DFT results

Crystal	Space group	Method	Result
Rb2CrVS4	C2/c	r2SCAN+rVV10	m_e*[010] 8.7 m0; m_e* (7° from [001]) 9.9 m0; effective electron mass at 7° to the a* axis 18 m0
ScZn11Si	C2/m	r²SCAN	3d-projected electron count per Sc site in the occupied bands 2.4; occupied Sc 3d band center relative to the Fermi level -1.86 eV; 3d-projected electron count per Zn site in the occupied bands 10; occupied Zn 3d band center relative to the Fermi level -8.14 eV; 3p-projected electron count per Si site in the occupied bands 4.0; occupied Si 3p band center relative to the Fermi level -4.75 eV
Cr2MnC2	Cmcm	r²SCAN	electric field gradient (EFG) V_zz at chromium nuclei 1.02 ×10²¹ V/m²; EFG asymmetry (Cr) 0.97; magnitude of C_Q(Cr) 3.68 MHz; max. NQR freq. (Cr) 2.11 MHz; electric field gradient (EFG) V_zz at manganese nuclei -1.33 ×10²¹ V/m²; EFG asymmetry (Mn) 0.21
Sr2NiCuSn4	Amm2	r²SCAN	electric field gradient (EFG) V_zz at nickel nuclei 1.88 ×10²¹ V/m²; EFG asymmetry (Ni) 0.95; magnitude of C_Q(Ni) 7.35 MHz; max. NQR freq. (Ni) 4.20 MHz; electric field gradient (EFG) V_zz at copper nuclei 0.86 ×10²¹ V/m²; EFG asymmetry (Cu) 0.75
ZrAu5	P-62m	r²SCAN	real part of the dielectric constant at a wavelength of 633 nm 6.1; imaginary part of the relative permittivity at 633 nm 17
ZrNiP	P-6m2	r²SCAN	volume 14.7 Å3/atom
Ba2Pd4Ga3Sn	P-4m2	r²SCAN	reflectivity for light of wavelength 450 nm 48 %; reflectivity for light of wavelength 550 nm 69 %; reflectivity for light of wavelength 633 nm 70 %; reflectivity for light of wavelength 650 nm 70 %
MgRh2Ga	Fm-3m	r²SCAN	ΔE_f -0.73 eV/atom
Sc3Sn	Pm-3m	r²SCAN	volume-normalised absorption cross-section of a small spherical particle in water over 400–700 nm 19 μm²/μm³; volume-normalised absorption cross-section of a small spherical particle in water over 700–1350 nm 8.4 μm²/μm³
Ag2SF	Imma	r²SCAN	4d-projected electron count per Ag site in the occupied bands 9.7; occupied Ag 4d band center relative to the Fermi level -3.38 eV; 3p-projected electron count per S site in the occupied bands 4.7; occupied S 3p band center relative to the Fermi level -3.44 eV; 2p-projected electron count per F site in the occupied bands 5.7; occupied F 2p band center relative to the Fermi level -4.57 eV
MgRhGe4	I4/mcm	r²SCAN	Fermi-level density of states 0.31 per eV per atom
KIn5S8	C2/m	GW (G₀W₀@r2SCAN)	calculated min. direct gap 2.60 eV; quasi-particle pole strength at the valence band top 0.75; renormalisation factor Z at the conduction-band minimum 0.80; calculated band gap including spin-orbit coupling 2.52 eV; calculated smallest same-k valence-to-conduction gap with SOC 2.60 eV
La3SbAsO	P21/m	r2SCAN+rVV10	O 2p PDOS at E_F (states/eV/O atom) 0.038
Cs2NpBr4F2	C2/m	r2SCAN+rVV10	ΔE_f -2.50 eV/atom
ordered SrRh2Sn1.5Ge0.5	P-4m2	r²SCAN	Fermi-level density of states 0.47 per eV per atom
Ta4ZnGeC2	P-6m2	r²SCAN	reflectance trough wavelength 460 nm; R at the reflectance dip 43 %
Rb3NpPu3S8	R-3m	r2SCAN+rVV10	opposite-spin valence band edge below the VBM 1.85 eV; absolute difference between majority- and minority-spin CBM energies 0.90 eV
GaNbVO6	P4_2nm	r2SCAN+U	effective mass of electrons 3.50 m0
C18H20CdN6O8	P-1	r2SCAN+rVV10	energy offset between the first and second valence bands 0.21 eV
La4Ge5Si2	P2/m	r²SCAN	imaginary part of the dielectric constant due to interband transitions at 3 eV 15; imaginary part of the dielectric constant due to interband transitions at 5 eV 8.1
K5CuSb2	R-3m	r2SCAN+rVV10	average Bader volume per K atom 24.9 Å^3; average Bader volume per Cu atom 28.9 Å^3; average Bader volume per Sb atom 63.0 Å^3
Rb3ZnF6	I4/m	r²SCAN	calculated E_g 0.00 eV
Tl3AlS3	P2_1/c	r2SCAN+rVV10	volume 26.6 Å3/atom
Y2Hf2O5S2	I4/mmm	r²SCAN	electric field gradient (EFG) V_zz at yttrium nuclei 0.52 ×10²¹ V/m²; EFG asymmetry (Y) 0.00; electric field gradient (EFG) V_zz at hafnium nuclei 12.7 ×10²¹ V/m²; EFG asymmetry (Hf) 0.00; magnitude of C_Q(Hf) 1032 MHz; max. NQR freq. (Hf) 221 MHz